La8AgAuAl2 (space group I4/mmm) was studied in hybrid DFT (HSE06), where its elastic Debye temperature equals 193.1 K.
V6C3N (space group R3) (on the lattice of Ta6C3N) was studied in PBEsol+DMFT, where its largest lasting moment of a d shell in the paramagnet equals 0.347 μB, its largest instantaneous moment of a d shell equals 1.903 μB and its mass enhancement of the quasiparticles equals 1.457.
ordered WSi0.75Ge0.25 (space group No. 12) was studied in OFR2 (remark: doubtful: it includes the strain energy of another functional's geometry), where its energy of formation equals 0.13 eV per atom.
ordered PbS0.25Se0.75 (space group No. 123) was studied in HSEsol, where its computed smallest direct gap equals 0.657 eV.
Ga2Al2N3P (space group P3m1) (on the lattice of In2Al2N3P) was studied in DFT-PBEsol, where its density of states within about 0.2 eV of the Fermi level equals 0.110 states/eV per atom.
Li2IBr (space group I-42d) was studied in vdW-DF-cx, where its mean electron mass equals 0.37 electron masses.
BaSr2In4O9 (space group No. 155) was studied in DFT-PBEsol, where its bulk modulus equals 122 GPa.
Within optB88-vdW, CsRb2Ir3O6 (space group No. 8) is found to have a computed band gap of 1.65 eV.
Mo4CoP (space group No. 97) was studied in HISS, where its volume equals 13.4 Å³ per atom.
Within DFT-PBEsol, thortveitite-type Sc2Si2O7 (under biaxial strain of +1.2% in the (001) plane) is found to have a static permittivity of 10.7.
L12 Pd3Sn (space group No. 221) (under biaxial strain of +0.75% in the (111) plane) was studied in DFT (LDA), where its lowest optical phonon at the zone centre (negative if imaginary) equals 111.8 cm⁻¹.
Y2InSe (space group No. 166) was studied in PET-MAD-S 1.6 (machine-learned potential), where its volume equals 26.7 Å³ per atom.
Nb2CN (space group No. 36) was studied in DFT-PBEsol, where its resistivity at 300 K equals 19.6 μΩ cm.
LaRuIrGa2 (space group I-4m2) was studied in DFT (r2SCAN), where its resistivity from phonons at 300 K (in the basal plane) equals 48.62 μΩ cm, its resistivity from phonons at 300 K (along c) equals 56.77 μΩ cm, its electron-phonon coupling constant λ equals 0.341 and its electrons' mean free path at 300 K equals 9.262 nm.
Within PBEsol+D3(BJ), Mg2Cd3Se3Te2 (space group R3m) is found to have a mean electron mass of 0.09 electron masses.
Within DFT-PBEsol, ScZn2SbS6 (space group R3) is found to have an energy of formation of -0.71 eV per atom.
Within DFT (r2SCAN), NiCu2 (space group No. 164) (uniaxial strain ε = +2.25% along [11-20]) is found to have a lattice constant a of 2.489 Å, a lattice constant c of 6.117 Å, a density of 9.258 g/cm³, a mean distance to the nearest neighbour of 2.483 Å, a shortest distance from Ni to its first shell of neighbours of 2.483 Å and a longest distance from Ni to its first shell of neighbours of 2.549 Å.
Co4HfV3 (space group No. 229) was studied in PET-OMat-S (machine-learned potential), where its transverse speed of sound in a polycrystal equals 2.783 km/s and its elastic Debye temperature equals 393.5 K.
ordered Ga0.6Al0.4Sb (space group No. 160) was studied in DFT (r2SCAN), where its computed band gap equals 0.64 eV. Experiment gives Ga0.6Al0.4Sb (alloy, F-43m) a band gap of 1.16 eV (300 K, cast ingot, p-type 8.6e17 to 2.8e18 cm-3, optical).
Sr2SiO4 (space group No. 70) was studied in rigid-ion Morse (force field), where its volume equals 15.6 Å³ per atom.
AlPbTe3 (space group No. 162) was studied in r²SCAN+rVV10, where its computed band gap equals 0.00 eV.
Within DFT-PBEsol, ordered Cd0.5Zn0.5SiAs2 (space group No. 82) is found to have a lowest optical phonon at the zone centre (negative if imaginary) of 56.26 cm⁻¹.
SrRhGa (space group No. 129) (under biaxial strain of -1.5% in the (001) plane) was studied in MACE-MPA-0 (machine-learned potential), where its volume equals 24.3 Å³ per atom.
TeAsF (space group No. 156) was studied in HSE06+D3, where its computed band gap equals 1.97 eV.
Within r²SCAN+SOC, Mg3Au2In (space group No. 123) is found to have a volume of 19.0 Å³ per atom.
Within DFT-PBEsol, PbMg3TeSSe2 (space group No. 8) (remark: doubtful) is found to have a hole mass (harmonic mean over directions) of 0.833 m_e.
RbK4AuSb2 (space group No. 166) was studied in DFT (r2SCAN), where its hole mass (harmonic mean over directions) equals 0.802 m_e.
ordered Ba0.5Sr0.5FeN3 (space group No. 225) was studied in DFT (r2SCAN) (remark: doubtful), where its bulk modulus equals 129 GPa.
Within DFT-PBEsol, CoSi2 (space group No. 140) is found to have an energy of formation of -0.48 eV per atom. When CoSi2 (Fm-3m) is measured, the formation enthalpy is -102.9 kJ/mol.
InP (space group No. 36) was studied in DFT-PBEsol, where its highest zone-centre vibration of the computed cell equals 326.5 cm⁻¹.
Hf4PdGa (space group No. 97) was studied in DFT-PBEsol, where its density of states within about 0.2 eV of the Fermi level equals 0.987 states/eV per atom, its shear modulus (Hill average) equals 27.45 GPa, its Young's modulus (Hill average) equals 77.16 GPa, its elastic constant C11 equals 186.9 GPa, its elastic constant C12 equals 116.9 GPa and its elastic constant C13 equals 110.4 GPa.
Within WC, YZrIn2 (space group No. 225) is found to have a volume of 23.6 Å³ per atom.